First-principles data

Task: estimate the HSE06 ΔSCF on r²SCAN+rVV10 geometries result for a surface Hf atom (bonded to 5 F and 2 O, and to N of the adsorbate; 1.0 Å below the adsorbate-free surface's top heavy atom) beside intact adsorbed Hf(NMe2)4 on fluorinated monoclinic HfO₂(1̄11) surface (18.3 F/nm²) (at a coverage of 0.76/nm²) (remark: its lab check passed, but had no case like this; the surface is metastable, as it has a lower form; a bond of the surface opens; less sure, as electrons probably drifted into a level that the hole pulls down; less sure for a transition metal in a compound).
Answer: E_B(Hf 4f7/2) − E_B(substrate Hf 4f7/2) 1.49 eV

Task: estimate the PBEsol ΔSCF on r²SCAN+rVV10 geometries result for a Hf atom (in C12H15HfO; bonded to O and 10 C, and to O of the surface) of the adsorbed product of the step O-Hf(MeCp)2(OMe)* + H2O + H2O → O-Hf(MeCp)2(OH)* + MeOH + H2O (earlier: Hf(MeCp)2Me(OMe) binds at O-H and loses Me as CH4) on α-cristobalite SiO₂(101) slab with single (Q3) silanols at a coverage of 4.9 nm⁻² (at a coverage of 0.61/nm²) (remark: not checked against measurements; the product may have lower forms; less sure for a transition metal in a compound).
Answer: core-level Hf 4f7/2 binding-energy shift (relative to Hf bonded to O and 11 C in gaseous Hf(MeCp)2Me(OMe)) 1.05 eV